DFT results

crystal & symmetry & case & theory & remark & result \\
\hline
(001)-oriented orthorhombic AuCu₃In surface & No. 74 & film thickness 12.7 Å & DFT-HSE06 & - & WF 4.2 eV \\
(010)-oriented monoclinic CdSnZnO₃ surface & No. 11 & film thickness 8.8 Å & DFT (LDA) & doubtful: it includes the strain energy of another functional's geometry & γ_surf 0.9 J m⁻² \\
Ca2Rh3Pt & R-3m & Ni substituting for Rh, 1 in 12 & DFT-HSE06 & doubtful: it includes the strain energy of another functional's geometry & substitution energy 0.4 eV \\
triclinic CuV₂F₁₂ & No. 2 & 2D form, number of layers: 2 & PET-OMat-S+D3(BJ) (machine-learned potential) & - & cleavage energy 0.2 J m⁻² \\